Relaxed structures from a DFT study of F at the Σ13 (510)[001] symmetric tilt grain boundary in bcc W

They can include metastable forms and reference structures, such as a clean host or a free molecule. Learned potentials proposed many of the starting structures, and made any amorphous part.

A periodic cell (1 F and 125 W atoms), relaxed in r2SCAN with the first 18 atoms held:
126
Lattice="4.7535 8.0794 0 -4.7535 8.0794 0 0 0 26.6364" pbc="T T T"
W -0.792 2.791 0
W -0.792 6.003 0
W 2.376 6.003 0
W -2.376 10.87 0
W 0.792 10.87 0
W 0.792 14.082 0
W -2.376 7.832 1.284
W 0.792 7.831 1.284
W 3.961 7.832 1.284
W -2.376 4.611 1.627
W 0.792 4.61 1.627
W -0.792 12.69 1.627
W -2.376 4.611 25.009
W 0.792 4.61 25.009
W -0.792 12.69 25.009
W -2.376 7.832 25.352
W 0.792 7.831 25.352
W 3.961 7.832 25.352
W 0.79 1.627 2.253
W -0.793 9.707 2.257
W 2.375 9.707 2.258
W -0.793 6.515 3.007
W 2.375 6.515 3.008
W 0.791 14.594 3.012
W -0.793 3.429 3.519
W -2.377 11.508 3.518
W 0.792 11.507 3.517
W -2.378 8.427 4.22
W 0.792 8.425 4.22
W 3.96 8.427 4.22
W -2.377 5.287 4.801
W 0.792 5.289 4.806
W -0.792 13.367 4.801
W 0.791 2.204 5.404
W -0.793 10.283 5.411
W 2.375 10.283 5.411
W -3.962 7.171 6.067
W -0.791 7.166 6.054
W 2.374 7.166 6.053
W -0.791 4.061 6.679
W 2.374 4.06 6.679
W 0.791 12.143 6.67
W -2.381 9.043 7.286
W 0.792 9.038 7.283
W 3.964 9.043 7.286
W -2.379 5.922 7.916
W 0.792 5.925 7.933
W -0.79 14.001 7.917
W 0.792 2.832 8.54
W -0.797 10.915 8.541
W 2.381 10.916 8.541
W -0.802 7.773 9.114
W 2.386 7.774 9.114
W -3.962 7.803 9.154
W -0.804 4.71 9.834
W 2.389 4.711 9.834
W 0.792 12.79 9.817
W 0.791 9.691 10.313
W -0.765 1.603 10.36
W -2.407 9.684 10.359
W -2.383 6.551 11.011
W -0.787 14.629 11.014
W 0.792 6.473 11.079
W 0.793 3.482 11.681
W -0.779 11.596 11.716
W 2.364 11.597 11.716
W -0.773 8.361 12.014
W 2.352 8.361 12.015
F -3.96 7.082 12.538
W -0.78 2.069 13.278
W -0.78 5.315 13.306
W 2.366 5.316 13.308
W 0.794 10.126 13.323
W -2.385 10.15 13.279
W 0.793 13.21 13.554
W -3.958 8.3 14.455
W -0.805 8.29 14.57
W 2.401 8.29 14.571
W 0.796 3.436 14.916
W -0.797 11.488 14.959
W 2.39 11.488 14.959
W -2.378 6.423 15.565
W 0.798 6.435 15.557
W -0.782 14.502 15.566
W -0.76 1.517 16.278
W -2.402 9.596 16.277
W 0.796 9.612 16.313
W -0.784 4.624 16.812
W 2.374 4.623 16.812
W 0.796 12.704 16.832
W -3.958 7.719 17.487
W -0.792 7.716 17.511
W 2.383 7.716 17.511
W 0.795 2.773 18.095
W -0.793 10.852 18.1
W 2.382 10.852 18.101
W -2.375 5.868 18.706
W 0.796 5.87 18.708
W -0.788 13.947 18.706
W -2.375 8.99 19.344
W 3.965 8.989 19.345
W 0.795 8.988 19.353
W -0.79 4.017 19.964
W -2.374 12.096 19.964
W 0.794 12.091 19.969
W -3.959 7.122 20.573
W -0.79 7.125 20.581
W 2.379 7.125 20.581
W 0.793 2.164 21.228
W -0.792 10.245 21.229
W 2.378 10.245 21.229
W -2.375 5.258 21.834
W 0.794 5.258 21.835
W -0.79 13.337 21.834
W -2.376 8.399 22.415
W 0.793 8.399 22.415
W 3.963 8.399 22.416
W -0.791 3.411 23.121
W -2.375 11.49 23.122
W 0.794 11.489 23.124
W -0.791 6.499 23.631
W 2.378 6.499 23.631
W 0.794 14.581 23.628
W 0.791 1.619 24.381
W -0.793 9.698 24.377
W 2.376 9.698 24.378

A slab (1 F and 126 W atoms), relaxed in r2SCAN with the first 18 atoms held:
127
Lattice="4.7535 8.0794 0 -4.7535 8.0794 0 0 0 38.36" pbc="T T F"
W -2.377 4.613 16.933
W 0.791 4.613 16.933
W -0.793 12.692 16.933
W -2.377 7.829 17.267
W 0.791 7.829 17.267
W 3.96 7.829 17.267
W -0.793 2.79 18.548
W -2.377 10.868 18.548
W 0.791 10.869 18.548
W -0.793 6.005 18.559
W 2.375 6.005 18.559
W 0.791 14.084 18.559
W -2.377 7.837 19.839
W 0.791 7.836 19.839
W 3.96 7.837 19.839
W -2.377 4.613 20.189
W 0.791 4.613 20.189
W -0.793 12.692 20.189
W -3.962 8.314 6.5
W -0.793 8.31 6.499
W 2.376 8.311 6.499
W 0.792 3.407 7.111
W -0.799 11.5 7.112
W 2.381 11.499 7.112
W -2.377 6.567 7.539
W 0.791 6.568 7.539
W -0.793 14.646 7.54
W -0.794 1.57 8.14
W -2.377 9.649 8.14
W 0.791 9.651 8.137
W -0.793 4.653 8.766
W 2.375 4.653 8.766
W 0.791 12.732 8.766
W -3.962 7.749 9.424
W -0.793 7.749 9.424
W 2.375 7.749 9.424
W 0.791 2.787 10.077
W -0.793 10.867 10.077
W 2.376 10.867 10.077
W -2.377 5.889 10.658
W 0.791 5.889 10.658
W -0.793 13.969 10.658
W -2.378 9.009 11.259
W 0.791 9.009 11.259
W 3.96 9.009 11.259
W -0.793 4.032 11.901
W -2.378 12.112 11.901
W 0.791 12.112 11.901
W -3.962 7.145 12.51
W -0.793 7.145 12.51
W 2.376 7.145 12.509
W 0.791 2.179 13.173
W -0.793 10.258 13.172
W 2.376 10.258 13.172
W -2.378 5.271 13.764
W 0.791 5.271 13.764
W -0.793 13.35 13.764
W -2.378 8.412 14.335
W 0.791 8.412 14.335
W 3.96 8.412 14.335
W -0.793 3.418 15.049
W -2.378 11.498 15.049
W 0.791 11.498 15.049
W -0.793 6.503 15.552
W 2.376 6.503 15.552
W 0.791 14.582 15.552
W 0.791 1.624 16.311
W -0.793 9.703 16.31
W 2.376 9.703 16.311
W 0.791 1.624 20.81
W -0.793 9.704 20.809
W 2.375 9.704 20.811
W -0.793 6.516 21.562
W 2.376 6.515 21.559
W 0.791 14.595 21.56
W -0.794 3.425 22.065
W -2.378 11.504 22.066
W 0.791 11.505 22.066
W -2.378 8.417 22.772
W 0.791 8.418 22.771
W 3.96 8.418 22.774
W -2.378 5.279 23.351
W 0.791 5.279 23.352
W -0.793 13.358 23.35
W 0.791 2.188 23.96
W -0.794 10.268 23.959
W 2.375 10.268 23.961
W -3.963 7.156 24.609
W -0.794 7.156 24.614
W 2.375 7.154 24.605
W -0.794 4.039 25.202
W 2.375 4.039 25.206
W 0.791 12.119 25.206
W -2.378 9.02 25.84
W 0.791 9.02 25.839
W 3.958 9.021 25.845
W -2.378 5.91 26.463
W 0.789 5.907 26.463
W -0.794 13.986 26.46
W 0.788 2.799 27.087
W -0.791 10.87 27.085
W 2.378 10.885 27.088
W -3.963 7.771 27.7
W -0.793 7.761 27.71
W 2.37 7.773 27.69
W -0.796 4.661 28.296
W 2.376 4.654 28.293
W 0.793 12.748 28.296
W -0.802 1.554 28.947
W -2.387 9.616 28.935
W 0.811 9.617 28.927
W -2.377 6.519 29.602
W 0.79 6.525 29.593
W -0.814 14.625 29.564
W 0.771 3.433 30.215
W -0.763 11.481 30.177
W 2.383 11.522 30.245
W -3.978 8.418 30.819
W -0.787 8.428 30.81
W 2.384 8.451 30.828
W -0.744 5.376 31.24
W 2.508 5.11 31.3
W 0.6 13.473 31.274
W -2.36 10.249 31.842
W 0.773 10.171 31.85
W -0.795 2.103 31.99
F -0.813 2.417 33.849

A slab (1 F and 125 W atoms), relaxed in r2SCAN with the first 18 atoms held:
126
Lattice="4.7535 8.0794 0 -4.7535 8.0794 0 0 0 38.36" pbc="T T F"
W -2.377 4.613 16.933
W 0.791 4.613 16.933
W -0.793 12.692 16.933
W -2.377 7.829 17.267
W 0.791 7.829 17.267
W 3.96 7.829 17.267
W -0.793 2.79 18.548
W -2.377 10.868 18.548
W 0.791 10.869 18.548
W -0.793 6.005 18.559
W 2.375 6.005 18.559
W 0.791 14.084 18.559
W -2.377 7.837 19.839
W 0.791 7.836 19.839
W 3.96 7.837 19.839
W -2.377 4.613 20.189
W 0.791 4.613 20.189
W -0.793 12.692 20.189
W -3.962 8.315 6.5
W -0.793 8.31 6.498
W 2.376 8.312 6.499
W 0.788 3.406 7.11
W -0.797 11.504 7.112
W 2.383 11.498 7.112
W -2.377 6.567 7.539
W 0.791 6.568 7.539
W -0.793 14.646 7.539
W -0.794 1.57 8.141
W -2.376 9.65 8.139
W 0.791 9.651 8.137
W -0.793 4.654 8.766
W 2.375 4.654 8.765
W 0.791 12.733 8.765
W -3.962 7.749 9.424
W -0.793 7.75 9.423
W 2.375 7.749 9.424
W 0.791 2.788 10.077
W -0.793 10.868 10.077
W 2.376 10.868 10.077
W -2.377 5.89 10.658
W 0.791 5.89 10.658
W -0.793 13.969 10.657
W -2.377 9.009 11.259
W 0.791 9.01 11.259
W 3.96 9.009 11.259
W -0.793 4.033 11.901
W -2.378 12.113 11.9
W 0.791 12.113 11.901
W -3.962 7.146 12.509
W -0.793 7.146 12.509
W 2.376 7.146 12.509
W 0.791 2.179 13.172
W -0.793 10.259 13.172
W 2.376 10.259 13.172
W -2.378 5.271 13.764
W 0.791 5.271 13.764
W -0.793 13.351 13.764
W -2.378 8.412 14.335
W 0.791 8.412 14.335
W 3.96 8.412 14.335
W -0.793 3.419 15.049
W -2.378 11.498 15.049
W 0.791 11.498 15.049
W -0.793 6.503 15.552
W 2.376 6.504 15.552
W 0.791 14.582 15.552
W 0.791 1.624 16.311
W -0.793 9.703 16.311
W 2.376 9.704 16.31
W 0.792 1.626 20.811
W -0.794 9.705 20.811
W 2.376 9.706 20.808
W -0.793 6.515 21.56
W 2.376 6.515 21.56
W 0.792 14.595 21.56
W -0.793 3.425 22.068
W -2.378 11.502 22.063
W 0.792 11.505 22.068
W -2.378 8.417 22.777
W 0.792 8.418 22.771
W 3.96 8.418 22.77
W -2.378 5.277 23.35
W 0.79 5.279 23.354
W -0.792 13.358 23.354
W 0.791 2.188 23.96
W -0.792 10.267 23.96
W 2.376 10.268 23.954
W -3.962 7.152 24.605
W -0.793 7.152 24.605
W 2.376 7.156 24.613
W -0.793 4.041 25.208
W 2.376 4.04 25.201
W 0.791 12.12 25.208
W 0.792 9.018 25.836
W 3.96 9.018 25.836
W -2.378 9.024 25.853
W -2.378 5.912 26.459
W 0.794 5.902 26.467
W -0.795 13.981 26.467
W 0.8 2.797 27.084
W -0.802 10.877 27.085
W 2.376 10.877 27.075
W 2.376 7.749 27.708
W -3.963 7.766 27.681
W -0.792 7.766 27.68
W 2.376 4.65 28.302
W -0.786 4.672 28.302
W 0.784 12.751 28.302
W -0.785 1.531 28.911
W 0.784 9.611 28.911
W -2.378 9.64 28.986
W 0.8 6.521 29.606
W -2.377 6.568 29.58
W -0.802 14.6 29.607
W 0.797 3.44 30.218
W -0.8 11.52 30.219
W 2.376 11.476 30.169
W -4.062 8.43 30.734
W -0.693 8.43 30.734
W 2.375 8.448 30.783
W -0.969 5.265 31.268
W 0.969 13.342 31.269
W 2.374 5.245 31.364
W -0.811 2.147 31.825
W 0.811 10.227 31.825
F 2.378 5.48 33.232

A slab (1 F and 126 W atoms), relaxed in r2SCAN with the first 18 atoms held:
127
Lattice="4.7535 8.0794 0 -4.7535 8.0794 0 0 0 38.36" pbc="T T F"
W -2.377 4.613 16.933
W 0.791 4.613 16.933
W -0.793 12.692 16.933
W -2.377 7.829 17.267
W 0.791 7.829 17.267
W 3.96 7.829 17.267
W -0.793 2.79 18.548
W -2.377 10.868 18.548
W 0.791 10.869 18.548
W -0.793 6.005 18.559
W 2.375 6.005 18.559
W 0.791 14.084 18.559
W -2.377 7.837 19.839
W 0.791 7.836 19.839
W 3.96 7.837 19.839
W -2.377 4.613 20.189
W 0.791 4.613 20.189
W -0.793 12.692 20.189
W -0.8 8.295 6.497
W 2.388 8.293 6.497
W -3.969 8.423 6.508
W 0.814 3.194 7.037
W -0.94 11.599 7.094
W 2.501 11.589 7.099
W -2.366 6.551 7.544
W 0.791 6.579 7.521
W -0.804 14.625 7.545
W 0.792 9.658 8.105
W -0.819 1.556 8.168
W -2.349 9.629 8.172
W 0.792 12.728 8.749
W -0.784 4.664 8.777
W 2.363 4.666 8.784
W -3.963 7.745 9.42
W -0.777 7.747 9.426
W 2.361 7.749 9.424
W 0.791 2.782 10.066
W -0.788 10.875 10.065
W 2.371 10.874 10.068
W -2.377 5.889 10.654
W 0.79 5.896 10.668
W -0.793 13.969 10.656
W -2.374 9.006 11.262
W 0.792 9.017 11.257
W 3.957 9.007 11.262
W -0.795 4.032 11.902
W -2.376 12.111 11.903
W 0.792 12.116 11.9
W -3.962 7.147 12.509
W -0.792 7.146 12.509
W 2.375 7.146 12.508
W 0.791 2.18 13.167
W -0.793 10.26 13.168
W 2.376 10.26 13.169
W -2.377 5.272 13.762
W 0.791 5.27 13.768
W -0.794 13.351 13.763
W -2.378 8.413 14.336
W 0.791 8.413 14.334
W 3.961 8.413 14.336
W -0.793 3.419 15.049
W -2.378 11.498 15.05
W 0.791 11.499 15.05
W -0.793 6.504 15.552
W 2.376 6.505 15.552
W 0.791 14.584 15.552
W 0.791 1.623 16.308
W -0.793 9.704 16.309
W 2.376 9.704 16.31
W 0.791 1.624 20.812
W -0.793 9.704 20.809
W 2.376 9.703 20.811
W -0.793 6.515 21.562
W 2.376 6.514 21.56
W 0.791 14.594 21.56
W -0.793 3.424 22.065
W -2.377 11.503 22.067
W 0.791 11.503 22.067
W -2.377 8.416 22.771
W 0.791 8.416 22.772
W 3.961 8.417 22.774
W -0.793 13.356 23.349
W -2.378 5.277 23.352
W 0.792 5.278 23.351
W 0.792 2.186 23.96
W -0.792 10.266 23.957
W 2.376 10.266 23.96
W -3.961 7.152 24.608
W -0.793 7.152 24.615
W 2.376 7.153 24.609
W -0.793 4.037 25.205
W 2.376 4.039 25.208
W 0.792 12.117 25.208
W -2.378 9.017 25.837
W 0.791 9.018 25.839
W 3.962 9.019 25.843
W -2.374 5.904 26.462
W 0.79 5.907 26.461
W -0.792 13.983 26.457
W 0.789 2.801 27.086
W -0.796 10.868 27.079
W 2.378 10.878 27.086
W -0.794 7.749 27.715
W -3.951 7.767 27.694
W 2.372 7.768 27.697
W -0.79 4.663 28.3
W 2.371 4.665 28.304
W 0.793 12.737 28.304
W -0.789 1.545 28.936
W -2.392 9.607 28.919
W 0.797 9.612 28.925
W -0.779 14.622 29.549
W -2.37 6.515 29.617
W 0.787 6.517 29.61
W 0.781 3.435 30.229
W -0.818 11.476 30.164
W 2.39 11.518 30.213
W -3.96 8.439 30.833
W -0.796 8.446 30.793
W 2.381 8.415 30.817
W 2.592 5.361 31.284
W 0.582 13.243 31.308
W -0.796 5.326 31.354
W -2.377 10.191 31.85
W 0.804 10.26 31.844
W -0.808 2.053 31.855
F -0.802 5.561 33.228

A slab (1 F and 126 W atoms), relaxed in r2SCAN with the first 18 atoms held:
127
Lattice="4.7535 8.0794 0 -4.7535 8.0794 0 0 0 38.36" pbc="T T F"
W -2.377 4.613 16.933
W 0.791 4.613 16.933
W -0.793 12.692 16.933
W -2.377 7.829 17.267
W 0.791 7.829 17.267
W 3.96 7.829 17.267
W -0.793 2.79 18.548
W -2.377 10.868 18.548
W 0.791 10.869 18.548
W -0.793 6.005 18.559
W 2.375 6.005 18.559
W 0.791 14.084 18.559
W -2.377 7.837 19.839
W 0.791 7.836 19.839
W 3.96 7.837 19.839
W -2.377 4.613 20.189
W 0.791 4.613 20.189
W -0.793 12.692 20.189
W -3.962 8.317 6.499
W -0.793 8.312 6.498
W 2.376 8.314 6.499
W 0.791 3.408 7.11
W -0.799 11.507 7.112
W 2.383 11.499 7.111
W -2.377 6.569 7.539
W 0.791 6.57 7.538
W -0.793 14.648 7.539
W -0.794 1.572 8.14
W -2.376 9.651 8.139
W 0.791 9.653 8.136
W -0.793 4.655 8.765
W 2.376 4.656 8.766
W 0.792 12.734 8.765
W -3.962 7.751 9.423
W -0.792 7.751 9.423
W 2.375 7.751 9.423
W 0.792 2.789 10.077
W -0.793 10.87 10.076
W 2.376 10.869 10.077
W -2.377 5.891 10.657
W 0.791 5.892 10.658
W -0.793 13.971 10.657
W -2.377 9.011 11.259
W 0.791 9.011 11.259
W 3.96 9.01 11.259
W -0.793 4.034 11.901
W -2.378 12.114 11.901
W 0.792 12.114 11.901
W -3.962 7.147 12.509
W -0.793 7.147 12.509
W 2.376 7.147 12.509
W 0.792 2.18 13.172
W -0.793 10.26 13.172
W 2.376 10.26 13.172
W -2.377 5.272 13.764
W 0.791 5.272 13.764
W -0.793 13.352 13.764
W -2.378 8.413 14.335
W 0.791 8.413 14.335
W 3.961 8.413 14.335
W -0.793 3.419 15.049
W -2.378 11.499 15.049
W 0.791 11.499 15.049
W -0.793 6.503 15.552
W 2.376 6.504 15.552
W 0.791 14.583 15.552
W 0.792 1.624 16.311
W -0.793 9.704 16.31
W 2.376 9.704 16.311
W 0.792 1.625 20.81
W -0.793 9.704 20.812
W 2.376 9.704 20.812
W -0.793 6.516 21.56
W 2.376 6.516 21.56
W 0.792 14.595 21.561
W -0.793 3.426 22.067
W -2.377 11.505 22.067
W 0.792 11.505 22.066
W -2.377 8.417 22.772
W 0.792 8.418 22.773
W 3.961 8.417 22.772
W -2.378 5.28 23.352
W 0.792 5.279 23.351
W -0.793 13.359 23.352
W 0.792 2.189 23.959
W -0.793 10.269 23.962
W 2.377 10.269 23.962
W -3.962 7.156 24.613
W -0.792 7.156 24.609
W 2.376 7.156 24.609
W -0.793 4.041 25.207
W 2.376 4.041 25.207
W 0.792 12.121 25.202
W -2.379 9.021 25.84
W 0.792 9.023 25.838
W 3.962 9.021 25.84
W -2.379 5.909 26.464
W 0.792 5.907 26.46
W -0.791 13.988 26.464
W 0.792 2.797 27.086
W -0.79 10.883 27.089
W 2.374 10.882 27.089
W -3.962 7.765 27.706
W -0.796 7.768 27.696
W 2.38 7.767 27.697
W -0.794 4.662 28.301
W 2.378 4.662 28.301
W 0.792 12.743 28.293
W -0.802 1.536 28.928
W -2.367 9.616 28.928
W 0.792 9.624 28.926
W -2.375 6.52 29.607
W 0.792 6.535 29.563
W -0.795 14.599 29.608
W 0.792 3.402 30.193
W -0.801 11.525 30.226
W 2.385 11.524 30.226
W -3.961 8.436 30.828
W -0.791 8.438 30.804
W 2.376 8.438 30.804
W 0.794 13.389 31.236
W -0.677 5.296 31.319
W 2.257 5.295 31.319
W 0.792 10.19 31.849
W -0.813 2.082 31.856
W -2.356 10.161 31.856
F 0.792 5.519 32.846

A slab (1 F and 125 W atoms), relaxed in r2SCAN with the first 18 atoms held:
126
Lattice="4.7535 8.0794 0 -4.7535 8.0794 0 0 0 38.36" pbc="T T F"
W -2.377 4.613 16.933
W 0.791 4.613 16.933
W -0.793 12.692 16.933
W -2.377 7.829 17.267
W 0.791 7.829 17.267
W 3.96 7.829 17.267
W -0.793 2.79 18.548
W -2.377 10.868 18.548
W 0.791 10.869 18.548
W -0.793 6.005 18.559
W 2.375 6.005 18.559
W 0.791 14.084 18.559
W -2.377 7.837 19.839
W 0.791 7.836 19.839
W 3.96 7.837 19.839
W -2.377 4.613 20.189
W 0.791 4.613 20.189
W -0.793 12.692 20.189
W -3.962 8.314 6.5
W -0.793 8.309 6.498
W 2.376 8.31 6.499
W 0.79 3.404 7.11
W -0.799 11.503 7.112
W 2.383 11.496 7.112
W -2.377 6.566 7.539
W 0.791 6.567 7.539
W -0.793 14.645 7.54
W -0.794 1.568 8.141
W -2.376 9.648 8.139
W 0.791 9.65 8.137
W -0.793 4.652 8.766
W 2.375 4.653 8.766
W 0.792 12.731 8.765
W -3.962 7.748 9.424
W -0.793 7.748 9.424
W 2.375 7.748 9.424
W 0.791 2.787 10.077
W -0.793 10.867 10.077
W 2.376 10.866 10.077
W -2.377 5.889 10.658
W 0.791 5.889 10.658
W -0.793 13.968 10.657
W -2.377 9.008 11.259
W 0.791 9.008 11.259
W 3.96 9.008 11.259
W -0.793 4.032 11.901
W -2.378 12.111 11.901
W 0.791 12.111 11.901
W -3.962 7.145 12.51
W -0.793 7.145 12.509
W 2.376 7.145 12.51
W 0.791 2.179 13.172
W -0.793 10.258 13.172
W 2.376 10.258 13.172
W -2.378 5.27 13.764
W 0.791 5.27 13.764
W -0.793 13.35 13.764
W -2.378 8.411 14.335
W 0.791 8.411 14.335
W 3.96 8.411 14.335
W -0.793 3.418 15.049
W -2.378 11.498 15.049
W 0.791 11.498 15.049
W -0.793 6.503 15.552
W 2.376 6.503 15.553
W 0.791 14.582 15.552
W 0.792 1.623 16.31
W -0.793 9.703 16.31
W 2.376 9.703 16.31
W 0.791 1.626 20.808
W -0.793 9.705 20.808
W 2.376 9.705 20.81
W -0.792 6.516 21.562
W 2.376 6.515 21.558
W 0.791 14.595 21.562
W -0.793 3.427 22.066
W -2.378 11.504 22.07
W 0.791 11.506 22.065
W -2.377 8.418 22.77
W 0.791 8.422 22.775
W 3.961 8.422 22.775
W -2.378 5.282 23.351
W 0.791 5.282 23.35
W -0.793 13.361 23.351
W 0.791 2.189 23.957
W -0.793 10.269 23.958
W 2.376 10.272 23.959
W -3.962 7.159 24.614
W -0.793 7.159 24.612
W 2.375 7.161 24.607
W -0.794 4.043 25.202
W 2.375 4.048 25.213
W 0.792 12.123 25.2
W -2.379 9.025 25.831
W 0.795 9.023 25.846
W 3.958 9.021 25.848
W -2.377 5.913 26.463
W 0.794 5.914 26.457
W -0.796 13.992 26.459
W 0.795 2.804 27.073
W -0.796 10.884 27.072
W 2.376 10.889 27.08
W -3.965 7.768 27.707
W -0.791 7.763 27.706
W 2.374 7.763 27.706
W -0.789 4.667 28.293
W 2.373 4.672 28.322
W 0.788 12.747 28.286
W -0.793 1.559 28.93
W -2.377 9.627 28.91
W 0.789 9.639 28.924
W -2.378 6.524 29.61
W 0.794 6.529 29.598
W -0.798 14.605 29.598
W 0.791 3.449 30.191
W -0.798 11.536 30.19
W 2.383 11.528 30.202
W -3.973 8.453 30.804
W -0.79 8.459 30.773
W 2.375 8.467 30.792
W 0.771 13.367 31.223
W -0.75 5.303 31.341
W -0.805 2.1 31.843
W -2.369 10.192 31.813
W 0.785 10.234 31.836
F -0.679 5.506 33.216

A slab (1 F and 125 W atoms), relaxed in r2SCAN with the first 18 atoms held:
126
Lattice="4.7535 8.0794 0 -4.7535 8.0794 0 0 0 38.36" pbc="T T F"
W -2.377 4.613 16.933
W 0.791 4.613 16.933
W -0.793 12.692 16.933
W -2.377 7.829 17.267
W 0.791 7.829 17.267
W 3.96 7.829 17.267
W -0.793 2.79 18.548
W -2.377 10.868 18.548
W 0.791 10.869 18.548
W -0.793 6.005 18.559
W 2.375 6.005 18.559
W 0.791 14.084 18.559
W -2.377 7.837 19.839
W 0.791 7.836 19.839
W 3.96 7.837 19.839
W -2.377 4.613 20.189
W 0.791 4.613 20.189
W -0.793 12.692 20.189
W -3.962 8.314 6.5
W -0.793 8.31 6.499
W 2.376 8.311 6.499
W 0.79 3.405 7.111
W -0.798 11.502 7.112
W 2.383 11.498 7.112
W -2.377 6.567 7.539
W 0.791 6.567 7.539
W -0.793 14.646 7.539
W -0.794 1.569 8.14
W -2.376 9.649 8.14
W 0.791 9.651 8.137
W -0.793 4.653 8.766
W 2.376 4.653 8.766
W 0.791 12.732 8.765
W -3.962 7.749 9.424
W -0.793 7.749 9.424
W 2.375 7.749 9.424
W 0.791 2.788 10.077
W -0.793 10.867 10.077
W 2.376 10.867 10.077
W -2.377 5.889 10.657
W 0.791 5.89 10.658
W -0.793 13.969 10.657
W -2.377 9.009 11.259
W 0.791 9.009 11.259
W 3.96 9.008 11.259
W -0.793 4.032 11.901
W -2.378 12.112 11.901
W 0.791 12.112 11.901
W -3.962 7.145 12.509
W -0.793 7.145 12.509
W 2.376 7.145 12.509
W 0.791 2.179 13.172
W -0.793 10.259 13.172
W 2.376 10.258 13.172
W -2.378 5.271 13.764
W 0.791 5.271 13.764
W -0.793 13.35 13.764
W -2.378 8.412 14.335
W 0.791 8.412 14.335
W 3.961 8.412 14.335
W -0.793 3.418 15.049
W -2.378 11.498 15.049
W 0.791 11.498 15.049
W -0.793 6.503 15.552
W 2.376 6.503 15.552
W 0.792 14.582 15.552
W 0.791 1.624 16.311
W -0.793 9.703 16.31
W 2.376 9.703 16.31
W 0.792 1.626 20.809
W -0.793 9.705 20.811
W 2.376 9.705 20.809
W -0.794 6.516 21.56
W 2.375 6.516 21.56
W 0.792 14.596 21.561
W -0.794 3.425 22.069
W -2.378 11.503 22.063
W 0.791 11.505 22.067
W -2.377 8.419 22.775
W 0.792 8.419 22.773
W 3.961 8.418 22.772
W -2.377 5.278 23.351
W 0.791 5.279 23.354
W -0.793 13.36 23.353
W 0.791 2.188 23.959
W -0.793 10.267 23.96
W 2.377 10.267 23.955
W -3.961 7.154 24.609
W -0.795 7.153 24.604
W 2.375 7.158 24.607
W -0.791 4.04 25.209
W 2.378 4.042 25.198
W 0.793 12.12 25.204
W 0.788 9.019 25.841
W 3.962 9.02 25.841
W -2.377 9.021 25.853
W -2.375 5.913 26.461
W 0.795 5.909 26.468
W -0.792 13.986 26.468
W 0.802 2.796 27.079
W -0.8 10.876 27.084
W 2.373 10.883 27.069
W -3.957 7.767 27.698
W -0.805 7.765 27.695
W 2.376 7.766 27.688
W 2.38 4.649 28.292
W -0.791 4.662 28.299
W 0.785 12.757 28.283
W -0.788 1.547 28.927
W 0.779 9.627 28.925
W -2.355 9.626 28.995
W -2.385 6.541 29.634
W 0.779 6.551 29.592
W -0.785 14.613 29.609
W 0.834 3.416 30.183
W -0.761 11.529 30.214
W 2.377 11.533 30.152
W -4.075 8.445 30.732
W -0.774 8.397 30.765
W 2.363 8.444 30.751
W -0.655 5.088 31.317
W 2.304 5.361 31.25
W 0.861 13.315 31.267
W -0.937 2.279 31.837
W 0.806 10.141 31.872
F -0.571 9.008 32.865

A slab (125 W atoms), relaxed in r2SCAN with the first 18 atoms held:
125
Lattice="4.7535 8.0794 0 -4.7535 8.0794 0 0 0 38.36" pbc="T T F"
W -2.378 4.613 16.933
W 0.791 4.612 16.933
W -0.793 12.692 16.933
W -2.378 7.829 17.267
W 0.791 7.829 17.267
W 3.96 7.829 17.267
W -0.793 2.789 18.548
W -2.378 10.869 18.548
W 0.791 10.868 18.548
W -0.793 6.005 18.559
W 2.376 6.005 18.559
W 0.791 14.084 18.559
W -2.378 7.836 19.839
W 0.791 7.837 19.839
W 3.96 7.836 19.839
W -2.378 4.613 20.189
W 0.791 4.613 20.189
W -0.793 12.692 20.189
W -3.963 8.313 6.499
W -0.794 8.308 6.498
W 2.375 8.309 6.498
W 0.788 3.402 7.11
W -0.799 11.502 7.112
W 2.383 11.496 7.111
W -2.378 6.565 7.539
W 0.79 6.565 7.538
W -0.795 14.644 7.539
W -0.795 1.567 8.14
W -2.377 9.647 8.139
W 0.79 9.649 8.136
W -0.794 4.652 8.766
W 2.375 4.651 8.765
W 0.791 12.73 8.765
W -3.962 7.747 9.424
W -0.793 7.747 9.423
W 2.374 7.747 9.423
W 0.791 2.786 10.077
W -0.794 10.866 10.076
W 2.375 10.866 10.076
W -2.378 5.888 10.657
W 0.791 5.888 10.658
W -0.794 13.967 10.657
W -2.378 9.007 11.259
W 0.79 9.008 11.259
W 3.959 9.007 11.259
W -0.794 4.031 11.9
W -2.378 12.111 11.9
W 0.791 12.111 11.9
W -3.963 7.144 12.509
W -0.794 7.144 12.509
W 2.375 7.144 12.509
W 0.791 2.178 13.172
W -0.794 10.257 13.172
W 2.375 10.257 13.172
W -2.378 5.27 13.764
W 0.791 5.27 13.764
W -0.794 13.349 13.764
W -2.378 8.411 14.335
W 0.791 8.411 14.335
W 3.96 8.411 14.335
W -0.793 3.418 15.048
W -2.378 11.497 15.048
W 0.791 11.497 15.048
W -0.794 6.502 15.552
W 2.375 6.503 15.552
W 0.791 14.582 15.552
W 0.791 1.623 16.31
W -0.794 9.703 16.31
W 2.376 9.703 16.31
W 0.792 1.625 20.811
W -0.794 9.705 20.811
W 2.376 9.705 20.81
W -0.794 6.516 21.56
W 2.376 6.516 21.559
W 0.791 14.595 21.56
W -0.793 3.425 22.068
W -2.378 11.503 22.063
W 0.791 11.505 22.068
W -2.378 8.418 22.776
W 0.791 8.418 22.772
W 3.96 8.418 22.772
W -2.378 5.278 23.352
W 0.79 5.279 23.354
W -0.793 13.358 23.354
W 0.791 2.188 23.962
W -0.793 10.267 23.962
W 2.376 10.268 23.957
W -3.962 7.153 24.607
W -0.795 7.152 24.607
W 2.375 7.158 24.61
W -0.793 4.04 25.206
W 2.375 4.041 25.198
W 0.791 12.12 25.206
W 0.79 9.018 25.838
W 3.961 9.018 25.838
W -2.378 9.022 25.853
W -2.378 5.912 26.463
W 0.793 5.904 26.468
W -0.795 13.983 26.468
W 0.801 2.796 27.084
W -0.803 10.876 27.084
W 2.375 10.881 27.077
W -3.957 7.763 27.69
W -0.8 7.763 27.69
W 2.375 7.76 27.696
W 2.375 4.647 28.292
W -0.787 4.668 28.293
W 0.784 12.747 28.293
W -0.785 1.541 28.917
W 0.782 9.62 28.917
W -2.378 9.642 28.988
W -2.378 6.549 29.618
W 0.793 6.529 29.601
W -0.796 14.608 29.601
W 0.796 3.446 30.218
W -0.798 11.526 30.219
W 2.375 11.493 30.178
W -4.06 8.438 30.731
W -0.696 8.439 30.731
W 2.375 8.434 30.785
W -0.853 5.217 31.267
W 2.374 5.319 31.254
W 0.853 13.302 31.266
W -0.831 2.151 31.829
W 0.828 10.229 31.829
